Crystal  Symmetry  Theory  Result
VIn<sub>3</sub>O<sub>4</sub>  Imm2, No. 44  r²SCAN  density 5.138 g cm⁻³; average nearest-neighbor distance 1.971 Å; lattice parameter a 5.755 Å; b lattice parameter 7.656 Å; unit cell dimension c 6.740 Å; mean distance between the In site and its first-shell neighbors 2.469 Å
L12 NbRu3  Pm-3m  r²SCAN  density 11.34 g cm⁻³; average nearest-neighbor distance 2.738 Å; lattice parameter a 3.871 Å; mean bond length between the Ru site and its 12 nearest neighbours 2.738 Å
Au<sub>7</sub>PdCu  P312, No. 149  r²SCAN  density 17.16 g cm⁻³; average nearest-neighbor distance 2.803 Å; lattice parameter a 4.985 Å; unit cell dimension c 6.964 Å; avg. distance from Pd to its 12 NNs 2.845 Å; avg. distance from Cu to its 12 NNs 2.838 Å
Na<sub>2</sub>TeO<sub>3</sub>  P321, No. 150  r²SCAN  density 3.984 g cm⁻³; average nearest-neighbor distance 2.055 Å; lattice parameter a 5.736 Å; unit cell dimension c 6.482 Å; mean bond length between the Na site and its 6 nearest neighbours 2.536 Å
GaBaSi  P-6m2, No. 187  r²SCAN  density 4.869 g cm⁻³; average nearest-neighbor distance 2.815 Å; avg. distance from Si to its 3 NNs 2.444 Å; avg. distance from Ga to its 3 NNs 2.444 Å
BaTeF<sub>6</sub>  Fm-3m, No. 225  HSE06  density 3.106 g cm⁻³; average nearest-neighbor distance 2.134 Å; lattice parameter a 9.323 Å; mean bond length between the Ba site and its 6 nearest neighbours 2.594 Å
CsBrI2  R-3m  r²SCAN  density 4.193 g cm⁻³; average nearest-neighbor distance 3.047 Å; lattice parameter a 6.938 Å; unit cell dimension c 13.30 Å; mean distance between the I site and its first-shell neighbors 2.769 Å
ordered In<sub>0.6</sub>Al<sub>0.4</sub>Sb  Cm, No. 8  r²SCAN  density 5.110 g cm⁻³; average nearest-neighbor distance 2.720 Å; lattice parameter a 15.00 Å; b lattice parameter 4.526 Å; unit cell dimension c 11.08 Å; cell angle beta (conventional cell) 119.5 degrees